compound	case	functional	remark	result
bare Ru(0001)	band of the skeletal bend at W bonded to five F and three Ru (mixed with the Ru-F stretch of F bonded to Ru and W; the lower in wavenumber of 2 such; one mode per cell) at the reacting site after the step WF6 → WF5* + F*, 1.0 nm² cell	rev-vdW-DF2	not checked against measurements; the product may have lower forms	infrared intensity (per cell, field normal to the surface) 1.5 km/mol
α-cristobalite SiO2(101) slab bearing 4.9 single silanols (≡Si-OH) per square nanometer of surface	band of the O-H stretch of hydrogen-bonded OH bonded to Mo (one mode per cell) at the reacting site before the step O-MoCl3(OH)* + H2O → O-MoCl2(OH)2* + HCl (earlier: MoCl5 binds at O-H and loses Cl as HCl, then H2O replaces the grafted group's Cl with OH, releasing HCl), supercell cross-section 1.6 nm²	r2SCAN+rVV10	not checked against measurements	infrared intensity (per cell, field normal to the surface) 170 km/mol
(0001)-oriented β-Si3N4 with 6.0 NH2 and 6.0 NH surface species per nm²	band of the rock of CH3 bonded to C (mixed with the C-C stretch of CH3 bonded to C; 2 modes per cell) at the reacting site after the step N-H* + Ru(EtCp)(dmpd) → N-Ru(EtCp)* + Hdmpd (dmpd = 2,4-dimethylpentadienyl), supercell cross-section 1.5 nm²	GGA-PBEsol	not checked against measurements; the product may have lower forms	infrared intensity (per cell, field normal to the surface) 0.7 km/mol
otherwise H-covered Si(001)-2×1	band of the antisymmetric deformation of SiH3 bonded to Si (2 modes per cell) at the reacting site after the step SiH3Cl(g) → SiH3* + Cl* (at the two atoms of one dimer (bare Si and bare Si)), 2.4 nm² cell	r2SCAN+rVV10	not checked against measurements; the product may have lower forms	infrared intensity (per cell, field normal to the surface) 1.1 km/mol
bare Mo(110)	band of the rock of CH3 bonded to three Mo (mixed with the torsion of CH3 bonded to three Mo; the lower in wavenumber of 2 such; one mode per cell) at the reacting site after the step AlMe3 → AlMe2* + Me*, 1.1 nm² cell	GGA-PBEsol	not checked against measurements; the product may have lower forms	infrared intensity (per cell, field normal to the surface) 0.0 km/mol
pristine Ir(111)	band of the antisymmetric C-H stretch of CH3 bonded to N (the 3rd highest in wavenumber of 3 such; 2 modes per cell) at the reacting site after the step Ti(NMe2)4 → Ti(NMe2)3* + NMe2*, supercell cross-section 1.0 nm²	GGA-PBEsol	not checked against measurements; the product may have lower forms	infrared intensity (per cell, field normal to the surface) 0.0 km/mol
hydroxylated m-HfO2(-111) (2.3 terminal OH and 2.3 μ-OH per nm²)	band of the antisymmetric C-F stretch of CF bonded to C and two F (the higher in wavenumber of 2 such; one mode per cell) at the reacting site after the step OH* + CF3COOH → O2CCF3* + H2O, supercell cross-section 1.3 nm²	r2SCAN+rVV10	not checked against measurements; the product may have lower forms	infrared intensity (per cell, field normal to the surface) 130 km/mol
amorphous InGaZnO4 surface with 6.9 OH groups per nm²	band of the Ga-O stretch of O bonded to Ga and Si (mixed with the Si-O stretch of O bonded to Ga and Si; one mode per cell) at the reacting site before the step O-SiH3* + H2O → O-SiH2(OH)* + H2 (earlier: SiH3(NiPr2) binds at O-H and loses NiPr2 as HNiPr2), supercell cross-section 1.2 nm²	GGA-PBEsol	not checked against measurements; one small patch, and a learned potential made the glass; rough, from few k-points	infrared intensity (per cell, summed over both in-plane directions) 44 km/mol
pristine Rh(111)	band of the skeletal bend at C bonded to Ni and O (mixed with the skeletal bend at Ni bonded to three C and three Rh; 2 modes per cell) at the reacting site after the step Ni(CO)4 → Ni(CO)3* + CO*, supercell cross-section 1.0 nm²	rev-vdW-DF2	not checked against measurements; the product may have lower forms	infrared intensity (per cell, field normal to the surface) 0.6 km/mol
OH-terminated α-Al2O3(0001) with 15.3 bridging OH nm⁻²	band of the rock of CH3 bonded to Si (mixed with the antisymmetric Si-C stretch of CH3 bonded to Si; the 3rd highest in wavenumber of 3 such; 2 modes per cell) at the reacting site before the step O-SiMe3* + AlMe3 → O-AlMe2* + SiMe4 (earlier: SiMe3(NMe2) binds at O-H and loses NMe2 as HNMe2), supercell cross-section 1.4 nm²	GGA-PBEsol	not checked against measurements; rough, from few k-points	infrared intensity (per cell, summed over both in-plane directions) 31 km/mol
AlN(0001) with three OH and one H2O per four surface Al atoms (one adsorbate on each)	band of the bend of OH bonded to Al (mixed with the torsion of OH2 bonded to Al; Al-O stretch of OH bonded to Al; the lower in wavenumber of 2 such; 5 modes per cell), supercell cross-section 1.0 nm²	GGA-PBEsol	not checked against measurements; the slab has an unscreened polarization field; rough, from few k-points	infrared intensity (per cell, summed over both in-plane directions) 440 km/mol
Ge(100)-(2×1), with one H on each dimer atom	band of the bend of GeH bonded to three Ge (4 modes per cell) at the reacting site after the step Ge-H* + MoO2Cl2 → Ge-MoO2Cl* + HCl, 1.3 nm² cell	rev-vdW-DF2	not checked against measurements; the product may have lower forms	infrared intensity (per cell, field normal to the surface) 0.7 km/mol
Si0.5Ge0.5(100)-(2×1), with one H on each dimer atom	band of the umbrella of CH3 bonded to C (3 modes per cell) at the reacting site after the step Si-H* + Hf(NEtMe)4 → Si-Hf(NEtMe)3* + HNEtMe, 1.2 nm² cell	r2SCAN+rVV10	not checked against measurements; one random arrangement of the alloy; the product may have lower forms	infrared intensity (per cell, field normal to the surface) 3.8 km/mol
bare (010) surface of β-Ga2O3	band of the Hf-O stretch of O bonded to Ga and Hf (mixed with the Ga-O stretch of O bonded to Ga and Hf; one mode per cell) at the reacting site after the step HfCl4 → HfCl3* + Cl*, supercell cross-section 1.4 nm²	GGA-PBEsol	not checked against measurements; other bonds also changed, which the equation doesn't show; the product may have lower forms; rough, from few k-points	infrared intensity (per cell, summed over both in-plane directions) 630 km/mol